DFT results

tetragonal ScAlN2 (P4/nmm), (001) biaxial strain, ε∥ = +2.4%, ε⊥ = 0 by r2SCAN -> energy relative to the unstrained cell 16.35 meV/atom, mean in-plane stress, positive in tension 10.55 GPa
tetragonal RuCuNb2 (P4/mmm) by PBEsol -> lowest optical phonon at the zone centre (negative if imaginary) 120.0 cm⁻¹
tetragonal B3N2P (I-4m2), at the lattice parameters of B3N2As by PBEsol -> mean distance to the nearest neighbour 1.708 Å, mean distance from the P site to its 4 nearest neighbours 1.902 Å
cubic Ir2B (Fm-3m) by PBEsol -> volume 12.3 Å³ per atom
rhombohedral ZnGeN2 (R-3m), (0001) in-plane biaxial strain of -1.2% by PBEsol -> lattice constant a 2.919 Å, lattice constant c 15.14 Å, density 7.405 g/cm³, mean distance to the nearest neighbour 2.063 Å, shortest distance from Ge to its first shell of neighbours 2.017 Å, longest distance from Ge to its first shell of neighbours 2.017 Å
zincblende InP by LAK -> hole mass (harmonic mean over directions) 0.206 m_e; vs experiment: hole mass = 0.4 m_e (298 K)
cubic Al3InSb4 (P-43m) by LDA -> energy of mixing from AlSb and InSb in the F-43m structure 4.589 meV/atom
matlockite-type SrFBr (P4/nmm) by LDA -> volume 20.2 Å³ per atom